compound	system	method	remark	result
water-solvated [MoO(C₂O₄)(OH)(H₂O)₂] complex	distorted octahedral, doublet, ligand bound by 2 carboxyl O; ligand, in any protonation state: oxalate	B3LYP-D4/C-PCM with no outer waters	-	r(O–H) for the most positive H 0.974 Å; ZPE correction 242.8 kJ/mol; ligancy of Mo 6
Al(CH3)2Cl adsorbed on Al-terminated RuAl(100) precovered with 1.9 dmbd per nm²	1.61 nm² cell, dmbd: 2,3-dimethylbutadiene	optB88-vdW//rev-vdW-DF2	the same calculation in rev-vdW-DF2 missed its lab check on clean surfaces; the clean surface's cell may differ in width	adsorption energy difference from the bare surface (positive if weaker) 0.15 eV
aqueous conversion of [Cd(C3H4N2)2(H2O)4]²⁺ (octahedral, singlet, ligand bound by 2 ring N, protonated at ring N ×2) to [Cd(C3H4N2)2(H2O)5]²⁺ (pentagonal bipyramidal, singlet, ligand bound by 2 ring N, protonated at ring N ×2)	balanced by liquid water; ligand, in any protonation state: imidazole	PBE0-D3(BJ)/SMD//B3LYP-D4 with no outer waters	not checked against measurements	standard Gibbs free energy change at 25 °C 13.8 kJ/mol
clean (111) surface of aluminum	surface Al atom (bonded to 9 Al, and to F of the adsorbate; 0.2 Å above the adsorbate-free surface's top heavy atom) beside intact adsorbed WF6, adsorbed at a surface density of 0.91 × 10¹⁴ per cm²	r2SCAN ΔSCF on r2SCAN+rVV10 geometries	its lab check passed, but had no case like this; partly dissociated, with a bond stretched by over 18%; at best metastable, as a reacted form is lower	Al 2p3/2 BE (vs. EF, one-point calibration to experiment) 73.17 eV; Al 2p3/2 core-level shift with respect to the substrate line 0.52 eV; initial-state Al 2p3/2 chemical shift referenced to the substrate signal 0.38 eV; final-state term of ΔEB(Al 2p3/2) relative to the substrate peak 0.14 eV